wurtzite GaN [P6_3mc], Li replacing Ga paired with In replacing Ga (LiGa–InGa), charge 0, spin 1, about C1 symmetry, nucleus: Ga with 4 N at 1.91 to 1.96 Å, 1.96 Å from the atom with the most spin by DD-PBE0 on HSE06 geometries → quadrupole coupling eQVzz/h of ⁶⁹Ga 16.0 MHz, net spin on the atom (in its Voronoi cell) -0.004 electrons
anatase-phase TiO2 (space group I41/amd) with 1.56% of the Ti atoms replaced by Zr (4.6×10²⁰ cm⁻³), neutral dopants arranged periodically, fixed undoped r2SCAN cell, without spin-orbit interaction by LAK on r2SCAN geometries (remark: the same calculation in HSE06 missed its lab check) → calculated change in the band gap on doping (between the host-like band edges) 0.017 eV
amorphous indium-gallium oxide (1:5 In:Ga), In atom (with a share of the trapped electrons; neighbours O at 2.14, 2.31, 2.38, 2.38 and 2.39 Å; nearest metal Ga at 2.66 Å; 1.99 Å from the defect) at an O vacancy (charge 0; the missing O was bonded to 1 In and 2 Ga; nearest metals Ga at 1.4 Å, In at 2.0 Å, Ga at 2.7 Å, Ga at 2.9 Å and Ga at 3.3 Å) by r2SCAN meta-GGA (remark: a learned potential made the glass) → gain of s electrons in the atom's sphere (relative to the same atom without the defect) 0.13
the reactant complex of the gas-phase abstraction Ti(N(CH3)2)2Cl2 + CH3 → Ti(N(CH3)2)2Cl + CH3Cl, doublet by PW6B95-D3(BJ)//ωB97X-D3(BJ) (remark: not checked against measurements) → enthalpy at 298 K relative to the separated reactants -7.5 kJ/mol
Be-Ge co-doped wurtzite AlN with 12.5% Be and 12.5% Ge on the cation sites, cell relaxed to zero stress, single Al36Be6Ge6N48 SQS, lowest-energy polarization inversion path found with no imposed uniformity, 48 f.u. by HSE06 on r2SCAN+rVV10 geometries (remark: not checked against measurements) → switching barrier 78.0 meV per formula unit
the reaction Co(acac)2* → Co(acac)* + acac* on Si-terminated CoSi2(111) precovered with 4.7 I per nm², 1.49 nm² cell, acac: acetylacetonate by rev-vdW-DF2 (remark: this method missed its lab check on clean surfaces' barriers; getting through the layer probably has a higher barrier; it binds differently on the clean surface) → energy of the transition state less that on the clean surface, both relative to the gas 0.65 eV
GaN in the P63mc structure containing 6.1×10²⁰ tin impurities per cubic centimeter on 1.39% of the nitrogen lattice positions, neutral dopants arranged periodically, fixed undoped r2SCAN cell, without spin-orbit interaction by r2SCAN meta-GGA (remark: not checked against measurements) → share of the conduction band edge on Sn 0.5 %, spin splitting of the conduction band edge (minority minus majority) 0.008 eV
alpha-Al2O3, La replacing Al paired with Ga replacing Al (LaAl–GaAl), Q = +2, S = 1, ~C1 by r2SCAN on HSE06 geometries → net spin on all the Al atoms -0.03 electrons, net spin on all the Ga atoms 0.00 electrons, net spin on all the La atoms 0.05 electrons, net spin on all the O atoms 1.98 electrons
zinc blende AlP, As replacing Al (AsAl), neutral charge state by PBEsol (partly with r2SCAN force constants) + T-matrix (remark: not checked against measurements; from a small supercell, whose images affect the defect strongly) → lowest resonant phonon-scattering frequency (sharp or broad, from the scattering phase shifts) 2.5 THz
Y-O cleavage reaction in the wet etch of Y silicate by aqueous OH⁻ (model cluster Y(OH)2(H2O)-OSi(OH)3), hydrolysis reaction, 3 additional explicit waters, etchant concentration 1 mol/L by ωB97M-V/SMD//B3LYP-D4 (remark: this method missed its lab check; includes the metal's uptake of water; the metal may hold too few waters; forms with a further bridge, which can be much lower, were left out) → Gibbs energy of the product complex relative to the separated reactants (25 °C) -51.5 kJ/mol
(-111) surface of monoclinic ZrO2, bare at first, then loaded with 10.5 HBr per nm², removal of one surface atom as H2O(g), A = 1.33 nm² per surface cell by rev-vdW-DF2//r2SCAN+rVV10 (remark: not checked against measurements; a rebuilt layer, which a real surface needn't reach; an upper bound) → removal energy (at the easiest site found, with any ligands taken from the surface) 0.53 eV
amorphous Ga2O3, O atom (bonded to 3 Ga at 1.86 to 1.97 Å), defect-free, quenched sample 7 by HSE06 on r2SCAN geometries (remark: such values missed their lab check; a learned potential made the glass) → quadrupole coupling C_Q of ¹⁷O 6.56 MHz
amorphous gallium-zinc oxide (1:2 Ga:Zn), O atom (neighbours Ga at 1.85 Å (which has 4 O), Zn at 2.02 Å (4 O), Zn at 2.07 Å (4 O), Zn at 2.15 Å (5 O)), melt-quench model no. 3, without defects by LAK ΔSCF on r2SCAN geometries (remark: not checked against measurements; a learned potential made the glass) → core-level O 1s binding-energy shift (relative to its element's mean in the defect-free film) 0.10 eV
homogeneous gas-phase protolytic reaction between WBr5 and HCOOH producing W(HCOO)Br4 and HBr by ωB97X-D3(BJ) → W-Br distance (reacting bond in the first reactant) 2.39 Å, W-Br Mayer bond order (reacting bond in the first reactant) 1.20, Hirshfeld charge on the W in the first reactant 0.39 e, H-O distance (reacting bond in the second reactant) 0.97 Å, H-O Mayer bond order (reacting bond in the second reactant) 0.95
Si(110), with one H on each top Si atom, etch step (*Si)(*SiH)2SiH + H(g) → Si-H-Si, with the radical bridging the two atoms whose bond has parted (H• breaking the Si-Si chain bond), 1.25 nm² cell by r2SCAN+rVV10 (remark: its k-points omit Γ, so the gap may be too wide) → highest occupied level of the slab (before the step, relative to vacuum) -5.31 eV, lowest unoccupied level of the slab (before the step, relative to vacuum) -3.23 eV, highest occupied level of the slab (after the step, with any gaseous product gone, relative to vacuum) -3.96 eV, lowest unoccupied level of the slab (after the step, with any gaseous product gone, relative to vacuum) -3.35 eV
carbon substituting for oxygen together with added hydrogen near the amorphous SiO2/amorphous InGaZnO4 interface, 1.7 Å from interface 1 on the amorphous InGaZnO4 side by r2SCAN meta-GGA (remark: one site in one model; one charge is only metastable; the passivant doesn't stay bonded at the defect; a nearby site is lower; a lower state of another sort isn't counted; includes a wider rearrangement of the stack; an unsure charge correction; its depth differs with its charge; the same calculation in HSE06 missed its lab check) → transition level above valence band of amorphous InGaZnO4 (+7/+5) 1.59 eV, transition level above valence band of amorphous InGaZnO4 (+7/-1) 1.72 eV